Simulation summary

InP (space group F-43m) doped with Mg to 1.2×10²¹ cm⁻³ (6.25% substitution of In), periodic array of neutral dopants, at the undoped r2SCAN+rVV10 lattice, no spin-orbit coupling | LAK on r2SCAN geometries (remark: not checked against measurements) | calculated E_g (undoped host) 1.598 eV
Sn-substituted 4H-SiC (P63mc, dopant concentration 7.6×10²⁰ cm⁻³, 1.56% of C positions), periodic array of neutral dopants, site beside 4 Si (hexagonal), at the undoped r2SCAN lattice, site symmetry 3m, no spin-orbit coupling | HSE06 on r2SCAN geometries (remark: not checked against measurements) | calculated E_g (undoped host) 3.136 eV
heavily antimony-doped SnO2 (P42/mnm) with 2.08% tin-site substitution (5.7×10²⁰ cm⁻³), periodic array of neutral dopants, at the undoped r2SCAN lattice, no spin-orbit coupling | TASK on r2SCAN geometries (remark: not checked against measurements) | calculated E_g (undoped host) 2.654 eV
ZnO (P63mc) with Sn on 2.08% of the Zn sites (8.8×10²⁰ cm⁻³), periodic array of neutral dopants, at the undoped r2SCAN lattice, no spin-orbit coupling | HSE06 on r2SCAN geometries (remark: not checked against measurements) | calculated E_g (undoped host) 2.513 eV | calculated E_LUMO − E_HOMO of the doped cell over the sampled k-points 1.023 eV
diamond-cubic Si (Fd-3m) with 3.12% of its atoms replaced by Sb (1.5×10²¹ cm⁻³), periodic array of neutral dopants, at the undoped r2SCAN lattice, no spin-orbit coupling | LAK on r2SCAN geometries (remark: not checked against measurements) | calculated E_g (undoped host) 1.137 eV
Si-site-doped SiGe (F-43m) with 7.3×10²⁰ B atoms per cm³ (3.12% of that sublattice), ordered alloy, periodic array of neutral dopants, at the undoped r2SCAN lattice, no spin-orbit coupling | LAK on r2SCAN geometries (remark: not checked against measurements) | calculated E_g (undoped host) 1.112 eV
heavily antimony-doped SnO2 (P42/mnm) with 3.12% tin-site substitution (8.6×10²⁰ cm⁻³), periodic array of neutral dopants, at the undoped r2SCAN lattice, no spin-orbit coupling | LAK on r2SCAN geometries (remark: not checked against measurements) | calculated E_g (undoped host) 2.192 eV
N-substituted 4H-SiC (P63mc, dopant concentration 7.6×10²⁰ cm⁻³, 1.56% of C positions), periodic array of neutral dopants, site beside 4 Si (quasi-cubic), at the undoped r2SCAN lattice, site symmetry 3m, no spin-orbit coupling | HSE06 on r2SCAN geometries (remark: not checked against measurements) | calculated E_g (undoped host) 3.136 eV
InGaZnO4 (R3m) with Nb on 11.1% of the Ga sites (1.4×10²¹ cm⁻³), crystal with Ga and Zn in separate layers, periodic array of neutral dopants, at the undoped r2SCAN lattice, site symmetry m, no spin-orbit coupling | HSE06 on r2SCAN geometries (remark: not checked against measurements) | calculated E_g (undoped host) 2.995 eV